Simulation summary

Crystal; Space group; System; observed; Method; Remark; Result
monoclinic Sc2TaNbO8; P2, #3; -; -; PBE0; -; "calculated widest gap near the Fermi level 6.102 eV; calculated gap between filled and empty levels 6.102 eV"
orthorhombic ordered Ge0.25Si0.75(110) surface; Pmma, #51; H-passivated thin film, t = 4.1 Å; -; optB88-vdW; -; calculated smallest direct gap 3.003 eV
orthorhombic ordered WS0.5Se1.5; Pmn21, #31; neutral W vacancy (next to 3 S and 3 Se), 24-site supercell, all Δμ = 0 relative to the elemental phases; -; r2SCAN+D3(BJ); -; formation energy 5.3 eV
monoclinic Hf2Ti2NbN5; Cm, #8; neutral Ti-on-Hf antisite (site 2 of 2), 30-site supercell, all Δμ = 0 relative to the elemental phases; -; PET-MAD-S 1.6 (machine-learned potential); -; formation energy -0.1 eV
tetragonal KAuF4 (potassium tetrafluoroaurate); I4/mcm, #140; Se atom occupying a F lattice site, substituted fraction x = 1/16; -; HSE06@PBE; -; "calculated gap between filled and empty levels 1.551 eV; net spin moment of the cell 1 μB; largest spin moment on one atom 0.359 μB"
hexagonal HfMoN2(11-20) surface; P-6m2, #187; 6.0 Å thick film; -; DFT-PBE; -; work function 3.9 eV
L10 iron platinum(110) surface; P4/mmm, #123; 7.6 Å thick film; -; DFT-PBE; doubtful; spin polarisation near the Fermi level -54.64 %
monoclinic BiSbS3; Cm, #8; two-dimensional (2D) nanosheet, 2 layers thick; -; HSE06@PBE; -; ionization potential 6.4 eV
trigonal Y2InN3; P-3m1, #164; neutral Y-on-In antisite, 24-atom supercell; -; WC; -; "calculated widest gap near the Fermi level 0.945 eV; calculated gap between filled and empty levels 0.945 eV"
tetragonal TaNiAl2; I-4m2, #119; -; -; WC; doubtful: it includes the strain energy of another functional's geometry; formation energy -0.2 eV/atom
monoclinic Mg2SiGeN4; Pc, #7; -; -; DFT-PBEsol; -; electron effective mass 0.30 m_e
rhombohedral CuCrSe2 (copper chromium diselenide); R3m, #160; Co atom occupying a Cu lattice site, 14.3% Co-doped; -; DFT-PBEsol; -; "density of states within about 0.4 eV of the Fermi level 0.362 states/eV per atom; spin polarisation near the Fermi level 18.13 %; net spin moment of the cell 22.43 μB; largest spin moment on one atom 2.961 μB"
orthorhombic Nb2S5(010) surface; Pmmn, #59; 7.5 Å thick film; -; DFT (LDA); -; work function 5.7 eV
trigonal NiTeSe; P3m1, #156; -; -; DFT (LDA); -; density of states within about 0.4 eV of the Fermi level 0.500 states/eV per atom
monoclinic SiO2 (silica); C2, #5; N atom occupying an O lattice site (site 4 of 5), substituted fraction x = 1/16; undoped SiO2 (quartz, P3121): band gap 9.0 eV (approximate); HSE03; -; "calculated widest gap near the Fermi level 3.405 eV; calculated gap between filled and empty levels 2.401 eV; net spin moment of the cell 1 μB; largest spin moment on one atom 0.582 μB"
rhombohedral ScZnInO4(11-20) surface; R3m, #160; 6.9 Å thick film; -; DFT-PBE; -; surface energy 1.0 J/m2